Within DFT-r2SCAN, interstitial Cu in amorphous Ge2As3Se5 (for q = 0, averaged over cells with only the lowest-energy site of each counted) (remark: this method missed its lab check; a learned potential made the glass; the guest binds to a flaw of the glass in some cells; charge or spin leaves the guest in some cells) is found to have a dNN of Cu of 2.34 angstrom. Within harmonic transition-state theory on optB88-vdW//rev-vdW-DF2, the splitting of adsorbed Ta(NH2)F5 into adsorbed Ta(NH)F5 and one hydrogen adatom on the nitrogen-terminated (10-11) plane of epsilon-phase TaN (remark: the same calculation in rev-vdW-DF2 missed its lab check on barriers; the barrier may be far too high, as the path may not begin at the reactant's lowest pose; further bonds break past the saddle) is found to have a common logarithm of the rate constant of the back reaction in s⁻¹ per site, at 300 °C and unit coverages of -12.0. Within DD-RSH-CAM, Bi at the In position (Bi_In) in c-diindium trioxide (Wyckoff position 24d, coordinated by 6 O at an average distance of 2.19 Å) (remark: a further charge may be stable) is found to have a most positive thermodynamically stable charge state of 2 e and a lowest stable net charge of 0.00 e. Within DFT-r2SCAN, an H atom (neighbours Ga at 1.54 Å (which has 3 O); nearest O at 2.66 and 2.68 Å) at an O vacancy holding one H (charge -1; as H on metal; the missing O was bonded to 2 In and 1 Ga; nearest metals In at 1.8 Å, In at 2.1 Å, Ga at 2.1 Å, In at 3.7 Å and Ga at 3.7 Å) in a-In-Ga-O (cation ratio In:Ga = 1:1) (remark: such values missed their lab check, which had only other elements; a learned potential made the glass; metals trap two of the electrons, and in HSE06 such forms are almost never as stable as charge +1) is found to have an electric quadrupole coupling constant C_Q of the ²H nucleus of 0.082 MHz and an asymmetry ηQ of the quadrupole coupling tensor of 0.08. An O atom (bonded to 4 Zn; 2.71 Å from the defect) at an O vacancy (charge 0; the missing O was bonded to 2 In and 1 Zn; nearest metals Zn at 1.6 Å, In at 1.9 Å, In at 2.3 Å, Zn at 2.7 Å and Zn at 3.1 Å) in amorphous In-Zn oxide (In:Zn = 1:3) was studied in DFT-r2SCAN (remark: such values missed their lab check; a learned potential made the glass; it may ionize in a larger cell), where its NQCC C_Q for ¹⁷O equals 3.13 MHz and its asymmetry ηQ of the quadrupole coupling tensor equals 0.60. Within transition-state theory on rev-vdW-DF2//r²SCAN+rVV10, MoO2Cl2 adsorbed on a full inhibitor layer of bis(dimethylamino)dimethylsilane (bound by SiMe2(NMe2)2 → SiC6H17N2* + ½ H2; 1.9 per nm²) on bare Ru(0001) (1.57 nm² cell, gas at 10 Pa) (remark: not checked against measurements; it binds more strongly between the inhibitors; the adsorbed precursor is ionized, so this holds only at about one per cell; with estimated vibrations) is found to have a log10 of the equilibrium fractional coverage of the molecular (non-dissociated) precursor state at 400 °C, ignoring its reactions of -7.1. the Si(NH2)2F-NHSiH3 + HF reaction in water (Si–N bond breaking, silicon nitride cluster model) (associative pathway, 4 additional explicit waters, etchant concentration 1 mol/L) was studied in r²SCAN-D4/SMD//B3LYP-D4 (remark: this method missed its lab check; a structure keeps a stray imaginary mode; the vibrations don't confirm a saddle), where its free energy of the fifth transition state (hydrogen transfer) with respect to the isolated reactants at 25 °C equals -41.9 kJ mol⁻¹. gaseous Sb(SiMe3)2 (name: bis(trimethylsilyl)antimony) was studied in ωB97M-V//ωB97X-D3(BJ) (remark: not checked against measurements), where its vertical IE equals 7.41 eV, its electron affinity (vertical) equals 1.54 eV, its EA_ad equals 1.74 eV and its vertical detachment energy of the anion equals 1.91 eV. The reaction [C2F3O2]* + Mo(CO)6 → [C2F3O2]Mo(CO)5* + CO at a full inhibitor layer of CF3COOH (bound by CF3COOH + OH* → C2O2F3* + H2O; 3.4 per nm²) on amorphous SiO2 surface bearing 4.1 OH groups per nm² (1.45 nm² supercell, gas pressure 10 Pa) was studied in transition-state theory on optB88-vdW//r²SCAN+rVV10 (remark: not checked against measurements; an unconfirmed saddle; one patch of a glass that a learned potential made; the slab has a lower form; with estimated vibrations), where its Ea(from adsorbed state, 250 °C) in the Arrhenius rate law equals 1.35 eV, its log10 k_fwd (k_fwd in s⁻¹, adsorbed reactant) at 250 °C equals -0.3, its decadic logarithm of the reverse reaction rate constant, k in s⁻¹, at 250 °C equals 8.6 and its log10 of the reaction probability at 250 °C equals -10.6. Al on N's site in VN [P-6m2] was studied in optB86b-vdW on r²SCAN geometries (remark: not checked against measurements; a structure wasn't relaxed in its final electronic state), where its dissolution energy of Al with bulk Al and N2 as reference states equals 9.43 eV. the reaction CH3NCCH2* → CH3N* + CH2C* on Al/Ni-terminated NiAl(110) was studied in rev-vdW-DF2 (remark: this method missed its lab check), where its activation energy from the adsorbed reactant equals 1.17 eV and its Ea,app (from the gas-phase reactant) equals -0.76 eV. Within PBEsol with a finer k-mesh on r²SCAN+rVV10 geometries, a wurtzite Al0.67Sc0.33N(0001) thin-film capacitor with its top and bottom Mo(110) electrodes shorted together (8 cation planes thick, ordered alloy with zigzag chains of the rarer cation, bcc Mo strained to fit the film, abrupt single-domain model, with 2/3 N added for each outermost cation at its top interface) (remark: not checked against measurements; an electrode reconstructed) is found to have an energy difference between the two polarisation directions (upward minus downward) of -1.35 J/m². Within DD-RSH-CAM, Fe at the Y position (Fe_Y) in YAl3N4 [Cm, no. 8] (alloy with an ordered atomic arrangement) (remark: this method missed its lab check on levels) is found to have a zero-phonon line for electron capture in charge state +1 of 3.47 eV, a reorganization energy for electron capture by the q = +1 defect of 0.69 eV, an average vibrational quantum for electron capture by a centre of charge +1 of 71 meV, a lower-bound Huang-Rhys factor for capture of an electron by the defect with charge +1 of 9.6, a classical activation energy for non-radiative electron capture by a centre of charge +1 of 2.82 eV and a PL peak position for radiative electron capture by the +1 charge state of 2.79 eV. A C atom (bonded to H, 2 C and Zr; one of 5 alike) of intact adsorbed ZrCp(NMe2)3 on amorphous Si3N4 with 4.3 NH2 and 4.3 NH per nm² (coverage 0.86 per nm²) was studied in r²SCAN+rVV10 (remark: one small patch, and a learned potential made the glass; the surface is metastable, as it has a lower form; partly dissociated, with a bond stretched by over 18%; a bond of the surface opens), where its internuclear distance of the carbon-hydrogen bond equals 1.08 angstrom, its shortest C–C bond equals 1.41 angstrom, its C-C bond length (max) equals 1.42 angstrom, its internuclear distance of the carbon-zirconium bond equals 2.53 angstrom and its vertical position with respect to the top non-H surface atom prior to adsorption equals 2.5 angstrom. Within rev-vdW-DF2, RuCpEt(CO)2 adsorbed on W(110), with half a layer of O in threefold hollows (2×1) (not dissociated, surface concentration 0.88E14 cm-2) is found to have a shortest C(adsorbate)-W(surface) bond length of 2.27 angstrom. One NH3 molecule in sp²-bonded amorphous phase of BN (bottleneck of one cell, ring = 8 B + 8 N, d(bottleneck center–nearest atom) = 2.24 Å in the unperturbed host, guest–host d_min = 2.07 Å for H···N) was studied in transition-state theory on r²SCAN+rVV10 (remark: not checked against measurements; the glass is a bond-switching model; for the intact gas, which may also react with the glass; a lower path may be missing; uncertain by an order of magnitude or more; a real film may be far more permeable), where its log10 of that cell's dilute-gas permeability in mol/(m s Pa) at 200 °C equals -32.0 and its log10 of that cell's dilute-gas permeability in mol/(m s Pa) at 400 °C equals -27.2. The reaction O-H* + HfI4 → O-HfI3* + HI at a full inhibitor layer of bis(dimethylamino)dimethylsilane (bound by SiMe2(NMe2)2 + H* → SiC4H12N* + C2H7N; 1.7 per nm²), less one molecule per cell, on amorphous HfO2 surface bearing 6.7 OH groups per nm² (1.19 nm² supercell, gas pressure 10 Pa) was studied in transition-state theory on optB88-vdW//r²SCAN+rVV10 (remark: not checked against measurements; one patch of a glass that a learned potential made; other bonds change too; with estimated vibrations), where its Arrhenius activation energy for desorption of the gaseous product at 250 °C equals 0.60 eV and its 250 °C desorption rate constant of the gaseous product, as log10(k/s⁻¹) equals 9.7. the Rh(NH2) + Cl⁺ + 2e⁻ channel in the electron ionization of gas-phase RhCl(NH2) was studied in ωB97M-V//ωB97X-D3(BJ) (remark: not checked against measurements; a ground state's spin is unsure), where its thermodynamic threshold energy at 0 K equals 16.35 eV. Within RPBE//rev-vdW-DF2, the reaction SiH2CH3* → CH3* + SiH2* on Si-terminated NiSi2(111) (remark: not checked against measurements) is found to have an energy of reaction with all species adsorbed separately of 0.05 eV. An O atom (bonded to 3 In and 2 Zn; to 2 In and 2 Zn without the defect; 3.73 Å from the defect) at an O vacancy (charge 0; the missing O was bonded to 4 In; nearest metals In at 1.9 Å, In at 2.1 Å, In at 2.2 Å, In at 2.4 Å and Zn at 3.5 Å) in a-In-Zn-O (cation ratio In:Zn = 1:1) was studied in DFT-r2SCAN (remark: such values missed their lab check; a learned potential made the glass; it may ionize in a larger cell), where its NQCC C_Q for ¹⁷O equals -2.22 MHz and its asymmetry ηQ of the quadrupole coupling tensor equals 0.78. the reaction RhCp(CO)2* → Rh(CO)2* + (Cp)* on Rh(111) precovered with 1.3 (Cp) per nm² (1.57 nm² cell) was studied in rev-vdW-DF2 (remark: this method missed its lab check on clean surfaces' barriers; DFT didn't follow the whole path; the clean surface's value is doubtful), where its transition-state destabilisation relative to the clean surface, both energies referenced to the gas (positive = less stable) equals 0.04 eV. Within transition-state theory on HSE06-D3(BJ)//r²SCAN+rVV10, SiHCl3 adsorbed on bare Si(100), with buckled dimers (p(2×2)) (1.18 nm² cell) (remark: not checked against measurements) is found to have an activation energy of non-dissociative desorption at 250 °C (Arrhenius) of 0.50 eV, a base-10 logarithm of the rate constant for desorption of the intact molecule in s⁻¹ at 150 °C of 9.8, a base-10 logarithm of the rate constant for desorption of the intact molecule in s⁻¹ at 250 °C of 11.0, a base-10 logarithm of the rate constant for desorption of the intact molecule in s⁻¹ at 350 °C of 11.7 and a base-10 logarithm of the rate constant for desorption of the intact molecule in s⁻¹ at 450 °C of 12.3. Within HISS, an O vacancy near the monoclinic-HfO2(001)/amorphous-SiO2 interface (0.2 Å into the monoclinic HfO2 from interface 1, total charge +1, reaction: H in the O vacancy → the vacancy + H on a nearby anion) (remark: one path at one site in one model; a route with other bond changes is lower; an end point may not be fully relaxed; not checked against measurements) is found to have a barrier height for the reverse reaction of 0.72 eV. CH2C(CH)O* dissociation into CHCO* and CH2* on Cu(111) was studied in harmonic transition-state theory on r²SCAN+rVV10//rev-vdW-DF2 (remark: the same calculation in rev-vdW-DF2 missed its lab check on barriers), where its log10 of the rate constant of the forward reaction in s⁻¹ at 200 °C equals 3.2, its log10 of the rate constant of the forward reaction in s⁻¹ at 300 °C equals 5.2, its log10 of the rate constant of the forward reaction in s⁻¹ at 400 °C equals 6.6 and its common logarithm of the rate constant of the back reaction in s⁻¹ per site, at 300 °C and unit coverages equals 7.1. oxygen vacancy near the Al2O3/Al0.25Ga0.75N(0001) interface (1.1 Å inside the a-Al2O3 layer, measured from interface 2 with the N-face (000-1) of Al0.25Ga0.75N) was studied in TASK (remark: one site in one model; shallow levels aren't counted; a nearby site is lower; a lower state of another sort isn't counted; the defect moves or rebonds away from this site; a lower structure may be missing), where its lowest-energy charge state with the Fermi level at the Al0.25Ga0.75N valence band edge equals 2 e and its equilibrium charge state with EF at the conduction band edge of Al0.25Ga0.75N equals -1 e. the wet-etch step in which aqueous F⁻ with NH4⁺ cleaves the Si-Si bond of SiH2(SiH3)-SiH3 (cluster model of Si) (3 more waters included explicitly, 1 mol dm⁻³ etchant with its components already associated, proceeds associatively) was studied in ωB97M-V/C-PCM//B3LYP-D4 (remark: this method missed its lab check; no saddle was found, so a constrained structure stands in for it; in ωB97M-V/SMD it lies below a neighboring minimum, so is no barrier from that side), where its Gibbs energy change from the separated reactants to transition state 2 (Si–Si bond scission) at 25 °C equals 93.9 kJ mol⁻¹. Within DFT (LDA), wurtzite Al0.67Sc0.33N doped with 16.7% B on the cation sites ((0001) growth plane, +2% biaxial strain, one quasi-random Al24Sc16B8N48 simulation cell, free of domain walls) (remark: not checked against measurements) is found to have an elastic constant C11 of 252 GPa, an elastic constant C12 of 134 GPa, an elastic constant C13 of 123 GPa, an elastic constant C33 of 160 GPa and an elastic constant C44 of 106 GPa. An O atom (bonded to 2 Ga and 1 Zn; to 1 Ga and 2 Zn without the defect; 3.41 Å from the defect) at interstitial H (charge -1; as a hydroxyl; nearest metals Ga at 2.4 Å, Ga at 2.4 Å, Zn at 2.9 Å, Ga at 2.9 Å and Ga at 3.3 Å) in a-Ga-Zn-O (cation ratio Ga:Zn = 5:1) was studied in DFT-r2SCAN (remark: such values missed their lab check; a learned potential made the glass; metals trap two of the electrons, and in HSE06 such forms are almost never as stable as charge +1), where its NQCC C_Q for ¹⁷O equals 5.05 MHz and its asymmetry ηQ of the quadrupole coupling tensor equals 0.38. Within rev-vdW-DF2, the ligand dissociation step Co(cyclo[C(CHCH3)CHCHCHCH])(ad) → cyclo[C(CHCH3)CHCHCHCH](ad) + Co(ad) on the Si-terminated (111) facet of CoSi2 (remark: the program warned about an electronic state) is found to have a TS Co···C distance (bond cleavage) of 3.07 angstrom, a TS imaginary mode frequency with a frozen slab (absolute value) of 37 cm-1, a net QTAIM charge on the adsorbate in the transition state of -1.18 e and a ZPVE correction to the forward barrier height of -0.06 eV. the complex formation equilibrium NH3 + [Pt(H2O)4]²⁺ ⇌ [Pt(NH3)(H2O)3]²⁺ + H2O in aqueous medium was studied in ωB97M-V/SMD//B3LYP-D4 with no outer waters (remark: this method missed its lab check; the method's mean absolute error on like measurements is 8.1 log units), where its log K for binding at 25 °C equals 16.5 and its standard Gibbs free energy change for the reaction at 25 °C equals -94.0 kJ mol⁻¹. Within r²SCAN on HSE06 geometries, a vacancy of C next to a vacancy of C in C [Fd-3m] (charge 0, spin 1, about C2 symmetry, nucleus: C with 3 C at 1.49 to 1.51 Å, 2.73 Å from the atom with the most spin, mean of 2 alike) (remark: the ground state is unsure; may be spin-contaminated; in a test radical the isotropic part was over 25% off the all-electron value) is found to have an isotropic ¹³C hyperfine coupling constant of 118 MHz and a b(¹³C) (where A∥ = a + 2b) of 28.2 MHz. Within DFT-HSE06, alpha-titanium (r2SCAN-optimized geometry) (remark: the lattice has imaginary phonons at 295 K in one or more functionals) is found to have a G/A (ballistic) across (0001) of 0.590 ×10¹⁵ S/m², a G/A (ballistic) across (10-10) of 0.540 ×10¹⁵ S/m², a G/A (ballistic) across (11-20) of 0.548 ×10¹⁵ S/m² and a G/A (ballistic) across (10-11) of 0.556 ×10¹⁵ S/m².